DFT results

Q: What does DFT-r2SCAN give for the (210) surface of orthorhombic MnCoSi [Pnma]?
A: The work function is 4.73 eV.

Task: estimate the r2SCAN+rVV10 result for orthorhombic B4 Ta1 Th1(2 2 1) [Cmmm].
Answer: work function 3.65 eV

Task: estimate the DFT-r2SCAN result for tetragonal In1 La2 Te1(1 0 2) [P4/mmm].
Answer: work function 3.21 eV

Task: estimate the DFT-r2SCAN result for hexagonal Ge2 Mo1(0001) [P6_222].
Answer: work function 4.31 eV

Q: What does DFT-PBEsol give for NiAs-type TiAs(10-10)?
A: The work function is 4.63 eV.

Q: What does r2SCAN+rVV10 give for trigonal Gd1 La2 O3(10-11) [P-3m1]?
A: The work function is 2.60 eV.

Task: estimate the DFT-PBEsol result for hexagonal Bi3 Cu1 Zr5(10-10) [P6_3/mcm].
Answer: work function 4.07 eV

Q: What does DFT-r2SCAN give for tetragonal Nb2 O7 Sr3(0 0 1) [I4/mmm]?
A: The work function is 1.84 eV.

Task: estimate the DFT-r2SCAN result for the (012) surface of Ir2Si [Pnma].
Answer: work function 5.07 eV

Task: estimate the DFT-r2SCAN result for the (201) surface of Hf5Te [C2/m].
Answer: work function 3.63 eV

Q: What does DFT-r2SCAN give for L21 ScCu2In(1 1 0)?
A: The work function is 4.06 eV.

Task: estimate the DFT-r2SCAN result for the (133) surface of Li2Mg6Al [Fmmm].
Answer: work function 3.73 eV

Q: What does DFT-r2SCAN give for orthorhombic Ca2 Ga3 Pd4(0 2 1) [Cmce]?
A: The work function is 3.36 eV.

Q: What does DFT-r2SCAN give for cubic Cu2 Li1(3 3 1) [Fd-3m]?
A: The work function is 3.68 eV.

Q: What does DFT-r2SCAN give for hexagonal Ni1 Sb3 Zr5(11-20) [P6_3/mcm] (no spin)?
A: The work function is 4.04 eV.

Task: estimate the r2SCAN+rVV10 result for orthorhombic Au3 Bi5 Cs2(2 1 1) [Ibam].
Answer: work function 3.45 eV